With r2SCAN-D4//ωB97X-D3(BJ), we obtain for the bimolecular gas-phase insertion step SiF2 + NbBr5 → Nb(SiBrF2)Br4 (remark: the same calculation in ωB97M-V missed its lab check on transition metals' reaction enthalpies) an enthalpy change from reactants to products at 298 K of -141.5 kJ/mol.
Calculations on a Ga atom (bonded to 4 O; 3.35 Å from the defect) at an O vacancy holding two H (charge +2; as one H on metal and a hydroxyl; the missing O was bonded to 3 In and 1 Ga; nearest metals In at 2.1 Å, In at 2.2 Å, Ga at 2.3 Å, In at 2.4 Å and Ga at 3.4 Å) in amorphous InGaZnO4 with DFT (r2SCAN) (remark: not checked against measurements; a learned potential made the glass; without the cell's charged background, about 0.2 eV higher per unit of positive charge; with the core hole its sign may differ) yield an initial-state gallium 1s core-electron binding energy minus its mean value in the film without defects of -0.04 eV and a ΔEB(Ga 1s, initial state) with respect to the same site in the defect-free cell of -0.12 eV.
Calculations on SiH3Br adsorbed on Si-terminated tetragonal WSi2(112) with rev-vdW-DF2 yield a change in zero-point energy upon adsorption of 0.02 eV, a total net Bader charge summed over the adsorbate atoms of 0.02 e, a Δφ on adsorption at 1.24 nm² per adsorbate of -0.30 eV and an ω_max of the adsorbate (harmonic) of 2197 cm⁻¹.
Calculations on a single oxygen vacancy with 2 extra H near the amorphous SiO2/amorphous InGaZnO4 heterointerface (model 2) (1.7 Å into the amorphous SiO2 from interface 1) with hybrid DFT (HSE06) (remark: one site in one model; includes a wider rearrangement of the stack; the passivant doesn't stay bonded at the defect; an unsure charge correction; its depth differs with its charge; not checked against measurements) yield a total energy gain from adding 2 free H atoms, with the Fermi level at the top of the valence band of amorphous InGaZnO4 of 11.32 eV and a −ΔE for the capture of 2 free H atoms, EF at midgap of a-InGaZnO4 of 8.69 eV.
Calculations on an O atom (bonded to 4 In; 3.78 Å from the defect) at interstitial H (charge -1; as H on metal; nearest metals In at 1.9 Å, In at 1.9 Å, In at 2.8 Å, In at 3.0 Å and In at 3.3 Å) in amorphous In-Ga-O with In:Ga = 2:1 with LAK on r2SCAN geometries (remark: such values missed their lab check; a learned potential made the glass; usually not the lowest form at this charge; includes a lasting rearrangement of the glass) yield a ¹⁷O quadrupole coupling constant (C_Q) of -2.17 MHz.
With RPBE//r2SCAN+rVV10, we obtain for the reaction Ru(EtCp)(dmpd) → Ru(dmpd)* + EtCp* (Ru(EtCp)(dmpd) = (2,4-dimethylpentadienyl)(ethylcyclopentadienyl)ruthenium) on clean Mo(110) (1.12 nm² cell) (remark: not checked against measurements) an energy change of reaction from isolated reactants to adsorbed products of -1.16 eV.
With transition-state theory on PBEsol, we obtain for an isolated Ir adatom at the A-type step (square microfacet) of Ru(0001) (remark: the same calculation in r2SCAN+rVV10 missed its lab check on barriers) a rate constant k(25 °C) per path for terrace hops of 20 s⁻¹, a rate constant k(100 °C) per path for terrace hops of 3500 s⁻¹, a rate constant k(250 °C) per path for terrace hops of 1.2e+06 s⁻¹ and a rate constant k(400 °C) per path for terrace hops of 3.2e+07 s⁻¹.
With hybrid DFT (HSE06), we obtain for an O vacancy with added S near the interface of amorphous HfO2 on amorphous InGa3Zn2O8 (0.7 Å into the amorphous InGa3Zn2O8 from interface 1) (remark: one site in one model; a metastable level; the glass itself may hold the carrier; includes a wider rearrangement of the stack; its depth differs with its charge; this method missed its lab check) a +4/+3 CTL referenced to the VBM of amorphous InGa3Zn2O8 of 2.65 eV and a +3/+2 CTL referenced to the VBM of amorphous InGa3Zn2O8 of 2.19 eV.
With scalar-relativistic MP2, we obtain for the copper–palladium neutral-atom pair in isolation (lowest electronic state found, head-on collision, by centre-of-mass energy) (remark: not checked against measurements) a turning-point distance for a collision energy of 10 eV of 1.545 angstrom and a turning-point distance for a collision energy of 100 eV of 1.064 angstrom.
With ωB97M-V//ωB97X-D3(BJ), we obtain for the gas-phase dissociation BH2Ph → BHPh + H (remark: not checked against measurements) a bond dissociation energy at 0 K of 4.56 eV.
With r2SCAN+rVV10, we obtain for the reaction Si-CH3 + H2S → Si-SH + CH4 of one molecule with one Si-CH3 bond in organosilicate glass (SiCOH) with CH3/Si = 2/3 (Si27C18O45H54 model) (at one 1.84 Å bond picked for a low transition state, with the attacked Si bonded to 3 O and 1 C, and the leaving C to 3 H and 1 Si at angles of 109°, 112° and 112° to the bond, in the product) (remark: the glass is a bond-switching model) a separation between the Si under attack and the incoming molecule's S of 2.13 angstrom.
Calculations on an O atom (bonded to 3 Ga at 1.85 to 1.92 Å) in amorphous indium gallium zinc oxide with an atomic ratio of In:Ga:Zn = 1:2:1 (defect-free, quenched sample 2) with DFT (r2SCAN) (remark: such values missed their lab check; a learned potential made the glass) yield a ¹⁷O quadrupole coupling constant (C_Q) of 4.10 MHz and an EFG tensor asymmetry of 0.80.
With PBEsol on r2SCAN geometries, we obtain for interstitial Mo in amorphous Si4O5N2 (charge +2, Fermi level at mid-gap, mean over cells' lowest sites) (remark: not checked against measurements; a learned potential made the glass) a dissolution energy relative to bulk Mo of 5.47 eV and a solution energy relative to an isolated Mo atom of -1.65 eV.
With DFT (PBEsol), we obtain for Ruddlesden-Popper-type Ba3Hf2O7 ((001) film at +2% biaxial strain, space group Cmcm) (remark: not checked against measurements; functionals give different space groups) a strain energy relative to the unstrained cell of 132.4 meV per formula unit and a mean biaxial stress (negative if compressive) of 5.4 GPa.
Calculations on a Zn atom (neighbours O at 1.91, 1.93, 1.98 and 1.99 Å; nearest metal In at 3.00 Å) in amorphous indium gallium zinc oxide with an atomic ratio of In:Ga:Zn = 3:1:2 (defect-free, quenched sample 2) with r2SCAN ΔSCF (remark: not checked against measurements; a learned potential made the glass) yield a Zn 2p chemical shift in binding energy, referenced to the average of all Zn sites in the defect-free film of -0.09 eV.
With r2SCAN-D4/SMD//B3LYP-D4, we obtain for the rupture of the Si–N bond of Si(OH)3-NH2 (a model cluster for silicon nitride) by a water molecule with the aid of the F⁻ anion in aqueous solution (3 further explicit waters, etchant at 1 mol/L, an alternative to the lowest path found, associative path) (remark: this method missed its lab check; ωB97M-V's Si-N barriers are far below those from measured etch rates) a Δ‡G at 25 °C (greatest increase from the reactants or any preceding local minimum) of 37.4 kJ/mol.
Calculations on an ordered monolayer of the phosphonic acid C12H27O3P (R-PO(OH)2 → RPO3H* + ½ H2, R = dodecyl) on bare Cu(100) (4.51 molecules per nm², 2 per cell) with rev-vdW-DF2 (remark: this kind of calculation missed its lab check; such changes were mostly too negative) yield a coating-induced work function change of -0.84 eV.
Calculations on the reaction CH3NCH2* → CH3NCH* + H* on Rh(111) with harmonic transition-state theory on rev-vdW-DF2 (remark: this method missed its lab check on barriers) yield a log₁₀ of the forward rate constant kf (s⁻¹) at 200 °C of 10.1, a log₁₀ of the forward rate constant kf (s⁻¹) at 300 °C of 10.7, a log₁₀ of the forward rate constant kf (s⁻¹) at 400 °C of 11.1, a log10 of the reverse rate coefficient in s⁻¹ per surface site at 300 °C, for unit coverages of the reacting species of 6.9 and a log10 of the reaction probability per incident gas molecule at 300 °C of 0.0.
With r2SCAN+rVV10, we obtain for the reaction O-[C3H9Si]* + Si2Cl6 → O-Si(SiCl3)Cl2* + [C3H9Si]Cl at a full inhibitor layer of (dimethylamino)trimethylsilane (bound by SiMe3(NMe2) + H* → SiC3H9* + C2H7N; 2.8 per nm²), less one molecule per cell, on amorphous SiO2 with 4.1 OH per nm² (1.45 nm² cell) (remark: not checked against measurements; one patch of a glass that a learned potential made; the slab has a lower form) an energy change of reaction from isolated reactants to adsorbed products of 0.21 eV and an overall reaction energy, separated reactants to separated products of 0.12 eV.
With ωB97X-D3(BJ), we obtain for the transition state of the gas-phase reaction Ru(cyclo[CHCHCHCHN])(EtCp) + C6H5OH → Ru(OC6H5)(EtCp) + cyclo[CHCHCHCHNH] (singlet path; second reactant: a molecular model of a phenolic hydroxyl; surface modeled: an oxidised carbon mask, or a resist) a r(Ru–N) for the bond being broken of 2.86 angstrom, a Mayer bond order for the Ru-N bond being cleaved of 0.04, a r(H–O) for the bond being broken of 1.28 angstrom, a Mayer bond order for the H-O bond being cleaved of 0.38, a bond-forming Ru···O distance of 2.22 angstrom and a Mayer bond index for the forming Ru-O bond of 0.32.
Calculations on the reaction SiCl2CH3* → SiClCH3* + Cl* on Ni/Si-terminated NiSi(111) with harmonic transition-state theory on optB88-vdW//rev-vdW-DF2 (remark: the same calculation in rev-vdW-DF2 missed its lab check on barriers) yield a log₁₀ of the forward rate constant kf (s⁻¹) at 200 °C of 9.7, a log₁₀ of the forward rate constant kf (s⁻¹) at 300 °C of 10.2, a log₁₀ of the forward rate constant kf (s⁻¹) at 400 °C of 10.6 and a log10 of the reverse rate coefficient in s⁻¹ per surface site at 300 °C, for unit coverages of the reacting species of 5.9.
Calculations on a V_Zr center in Zr4Al3 (P6/mmm, #191) (the 2e Zr site) with RPBE + dilute-defect thermodynamics (remark: not checked against measurements) yield an effective E_f of the defect in stoichiometric material at low T of 2.04 eV.
Calculations on a V_Al center in Al2Y (Fd-3m, #227) with RPBE + defect scattering theory (remark: not checked against measurements) yield a residual resistivity per atomic percent in the dilute limit of 27.4 μΩ cm per at.%.
With rev-vdW-DF2, we obtain for the (0001) surface of Ni2Al3 (P-3m1) (outer planes as cut: Al/Ni/Al/Ni at depths of 0.0/1.0/1.7/2.4 Å, axes: 4.0 × 4.0 × 4.9 Å) (remark: not checked against measurements) a surface energy per unit area of 1.82 J/m².
With harmonic transition-state theory on rev-vdW-DF2, we obtain for the reaction W(C2H5)F3* → WF3* + C2H5* on W(110) (remark: this method missed its lab check on barriers) a log₁₀ of the forward rate constant kf (s⁻¹) at 200 °C of 7.8, a log₁₀ of the forward rate constant kf (s⁻¹) at 300 °C of 8.8, a log₁₀ of the forward rate constant kf (s⁻¹) at 400 °C of 9.4 and a log10 of the reverse rate coefficient in s⁻¹ per surface site at 300 °C, for unit coverages of the reacting species of 4.4.
Calculations on the gas-phase ion-pair formation e⁻ + AlPhCl2 → AlPhCl⁺ + Cl⁻ + e⁻ with CCSD(T)//ωB97X-D3(BJ) (remark: not checked against measurements) yield a thermochemical onset at 0 K of 8.43 eV.
With DFT (r2SCAN), we obtain for rock salt ZnO with uncompensated vacancies on 6.25% of the O sites (stress-free, Zn48O45 cell) (remark: not checked against measurements; an electronic state is unsure) a unit-cell edge length a of 4.259 angstrom.
With r2SCAN+rVV10, we obtain for cation-deficient wurtzite AlN with 2.08% of cation sites vacant to compensate Si on 6.25% of cation sites ((0001) film at +1% biaxial strain, one quasi-random Al44Si3N48 cell) a mean Born effective charge of Al, ⊥ c of 2.55 e, a mean Born dynamical charge of Al along [0001] or [001] (c axis) of 2.71 e, a mean Born effective charge of Si, ⊥ c of 3.09 e, a mean Born dynamical charge of Si along [0001] or [001] (c axis) of 3.16 e, a mean Born effective charge of N, ⊥ c of -2.53 e and a mean Born dynamical charge of N along [0001] or [001] (c axis) of -2.68 e.
Calculations on a near-interface dangling-bond defect on a Si atom bonded to two other Si atoms and one O, in La-doped HfO2/SiO2 on (001) silicon (0.4 Å into the Si from interface 4, the lower (001) face of Si against SiO2, total charge 0, reaction: Si• + H2 → Si-H + H) with r2SCAN+rVV10 (remark: one path at one site in one model; the released atom ends up bonded, not free; the same calculation in HSE06 missed its lab check) yield an activation energy of the forward reaction of 1.03 eV, a reverse energy barrier of 1.54 eV and an energy difference between final and initial states, E_f − Ei of -0.51 eV.
Calculations on the gas-phase dissociative electron attachment e⁻ + ZnH(OMe) → Zn(OMe)⁻ + H with r2SCAN-D4//ωB97X-D3(BJ) (remark: not checked against measurements) yield a thermochemical onset at 0 K of 1.77 eV.
Calculations on In on Ge's site in free-standing monolayer GeSe (puckered) with hybrid DFT (HSE06) (remark: such sites, shapes and spins missed their lab check) yield a N_↑ − N_↓ (q = +1) of 0.0 μB, a nearest-neighbour In–Se distance in charge state +1 of 2.59 angstrom, a Bader charge on In (q = +1) of 1.13 e, a N_↑ − N_↓ (q = 0) of 1 μB, a nearest-neighbour In–Se distance in charge state 0 of 2.70 angstrom and a Bader charge on In (q = 0) of 0.85 e.
With ωB97M-V//ωB97X-D3(BJ), we obtain for the gas-phase dissociative electron attachment e⁻ + GeMe3(NEt2) → GeMe3⁻ + NEt2 (remark: not checked against measurements) a thermochemical onset at 0 K of 1.96 eV.